Computed values

compound; system; method; remark; longitudinal wave velocity along the c axis at constant electric displacement [km/s]
w-AlN with mutually compensating cation and nitrogen vacancies (2.08% and 2.08% of the respective sublattices); no applied stress or strain, modeled with an Al47N47 cell; DFT-LDA; -; 10.51
wurtzite AlN with B on 8.33% of the cation sites and Y on 8.33% of the cation sites; stress-free, one quasi-random Al40B4Y4N48 cell; DFT-LDA; -; 9.97
wurtzite Al0.75Sc0.25N with Si on 6.25% of the cation sites and compensating vacancies on 2.08% of the cation sites; (0001) film at -1% biaxial strain, one quasi-random Al32Sc12Si3N48 cell; r2SCAN meta-GGA; not checked against measurements; 9.44
wurtzite AlN containing 8.33 at.% indium relative to total cations; (0001) growth plane, -1% biaxial strain, disorder represented by a single quasi-random Al44In4N48 supercell; DFT (PBEsol); not checked against measurements; 10.21